DFT results

Calculations on the reaction HCl(g) → HCl(surface, split or whole) on initially bare rutile GeO2(110), after adsorbing 5.6 HCl per nm² (1.07 nm² cell) with r2SCAN+rVV10 (remark: not checked against measurements; sensitive to the slab's thickness) yield a mean reaction energy between zero coverage and this coverage of -1.25 eV and an average reaction energy from 3.7 per nm² to this coverage of -0.49 eV. Calculations on the Ga_As defect near the Al<sub>2</sub>O<sub>3</sub>/In<sub>0.5</sub>Ga<sub>0.5</sub>As(001) interface with cation termination (8.0 Å into the In0.5Ga0.5As from interface 1, the upper cation-terminated (001) face of In0.5Ga0.5As against Al2O3, at a site bonded to 2 Ga + 2 In) with HSE06 hybrid DFT (remark: one site in one model; this method missed its lab check) yield an isotropic HFCC (69Ga) of the atom with the largest spin population, charge state +1 of -58.6 MHz. Calculations on an O atom (in HO2; bonded to O, and to S of the surface) of reacted O3 (split into HO2 (with H from the slab, on S) and HOS (with SH from the slab, on Zn)) on zinc-blende ZnS(110), with one H2S for each top Zn, a third of them split into SH and H (coverage 0.82 per nm²) with PBEsol ΔSCF on r2SCAN+rVV10 geometries (remark: its lab check passed, but had no case like this; the surface is metastable, as it has a lower form; other products may be lower; less sure, as electrons probably drifted into a level that the hole pulls down) yield an O 1s core-level binding energy (CLBE, from the surface's pre-adsorption vacuum level, aligned to one measured peak) of 539.36 eV. With PBEsol on HSE06 geometries, we obtain for a defect pair of an O-site vacancy and a Si antisite on the Hf site in hafnon (HfSiO<sub>4</sub>) (charge +1, spin 1/2, about Cs symmetry, nucleus: O with 1 Si at 1.59 Å and 1 Hf at 2.00 Å, 3.51 Å from the atom with the most spin, mean of 2 alike) (remark: this charge is never the stable one) an isotropic hyperfine interaction with the oxygen-17 nucleus of -4.70 MHz, a ¹⁷O anisotropic hfi parameter (A∥ − a)/2 of -1.63 MHz, a ¹⁷O quadrupole coupling constant of -2.96 MHz and a Voronoi spin population of the atom of 0.018 electrons. Calculations on Ag at the Ga position in GaN (charge -1, spin 1/2, about C3v symmetry, nucleus: Ag with 4 N at 2.14 to 2.20 Å, part of the defect, 2.14 Å from the atom with the most spin) with DD-PBE0 on HSE06 geometries yield a Voronoi spin population of the atom of 0.318 electrons. With r2SCAN on r2SCAN+rVV10 geometries, we obtain for a Ru atom (bonded to 3 O of the surface) of the adsorbed product of the step O-H* + O-Ru(EtCp)* → (O)2Ru* + EtCpH (earlier: Ru(EtCp)(dmpd) binds at O-H and loses dmpd as Hdmpd; dmpd = 2,4-dimethylpentadienyl) on non-crystalline SiO<sub>2</sub> carrying 4.1 OH per nm² of surface (coverage 0.69 per nm²) (remark: one small patch, and a learned potential made the glass; the surface is metastable, as it has a lower form; the product may have lower forms; less sure, as electrons probably drifted into a level that the hole pulls down) a Bader charge of Ru with the core hole (hole charge included) of 1.20 e, a site-resolved Ru spin moment after core-hole creation of 2.49 Bohr magnetons and a number of electrons gained by the adsorbate on core-hole formation from Bader analysis, which overestimates the charge transfer of 0.93. Calculations on tetragonal-phase ZrO<sub>2</sub> with space group P42/nmc (clamped to the polar phase's (101) plane at +3% biaxial strain, in its own lowest orientation) with r2SCAN+rVV10 (remark: this method missed its lab check; the tetragonal cell is distorted, and is tetragonal only on average) yield an energy relative to the polar orthorhombic Pca2_1 film of 1.4 meV per formula unit. With r2SCAN molecular dynamics, we obtain for a primary In recoil in ordered In<sub>0.5</sub>Ga<sub>0.5</sub>As (CuAu-ordered zinc blende structure, bonded to 4 As, 144-atom cell at 0 K, kicked along [-0.48 -0.73 1], 14° from pointing at a bonded neighbour, on a line that passes 0.6 Å from the As atom 2.5 Å ahead) (remark: not checked against measurements; from the kinematics of one head-on collision with a free atom) a minimum incident Xe ion energy to transfer the threshold displacement energy (any surviving defect) of 10.4 eV and an electron beam energy threshold for any lasting displacement damage of 393 keV.